SevenNet-0+D3(BJ) (machine-learned potential) gives a freestanding sheet of monoclinic In3Se2S in Cm, No. 8 (2 layers thick) a cleavage energy E_cl of 0.28 J/m2.
PBE+D3(BJ) predicts that a freestanding sheet of hexagonal bismuth tellurochloride in P63mc, No. 186 (3 layers thick) has a cleavage energy E_cl of 0.39 J/m2.
PBE+D3(BJ) gives a freestanding sheet of monoclinic Bi3SbTe6 in Cm, No. 8 (1 ML) a cleavage energy E_cl of 0.45 J/m2.
r2SCAN+D3(BJ) gives a freestanding sheet of rhombohedral InGaSSe in R3m, No. 160 (2 layers thick) a cleavage energy E_cl of 0.27 J/m2.
PBE+D3(BJ) predicts that a freestanding sheet of CdI2-type hafnium diselenide (3 layers thick) has a cleavage energy E_cl of 0.46 J/m2.
r2SCAN+D3(BJ) gives a freestanding sheet of 24H-cadmium iodide in P3m1, No. 156 (3 layers thick) a cleavage energy E_cl of 0.19 J/m2.
rev-vdW-DF2 predicts that a freestanding sheet of t-barium tetrafluorostannate (2 layers thick) has a cleavage energy E_cl of 0.23 J/m2.
PBE+D3(BJ) gives a freestanding sheet of monoclinic TaMoSe4 in C2/m, No. 12 (3 layers thick) a cleavage energy E_cl of 0.63 J/m2.
PET-MAD-S 1.6+D3(BJ) (machine-learned potential) predicts that a sheet of SnSSe in C2/m (2 layers) has a cleavage energy E_cl of 0.32 J/m2.
PBE+D3(BJ) predicts that a sheet of NiTiCl6 in R3 (2 layers) has a cleavage energy E_cl of 0.22 J/m2.
DFT (LDA) predicts that a freestanding sheet of orthorhombic boron phosphide in Fmm2, No. 42 (5 layers thick) has a cleavage energy E_cl of 0.05 J/m2.
PBE+D3(BJ) gives a sheet of HfTaSe4 in P2/m (1 layer) a cleavage energy E_cl of 0.53 J/m2.
PET-OMat-S+D3(BJ) (machine-learned potential) gives a freestanding sheet of monoclinic W2MoS6 in Cm, No. 8 (2 layers thick) a cleavage energy E_cl of 0.52 J/m2.
r2SCAN+rVV10 predicts that a freestanding sheet of 2H-tungsten disulfide in P63/mmc, No. 194 (2 layers thick) has a cleavage energy E_cl of 0.39 J/m2.
rev-vdW-DF2 gives a sheet of ZrSSe in P3m1 (3 layers) a cleavage energy E_cl of 0.34 J/m2.
PBE+D3(BJ) gives a sheet of ZrSn2PtSe8 in P2/m (1 layer) a cleavage energy E_cl of 0.38 J/m2.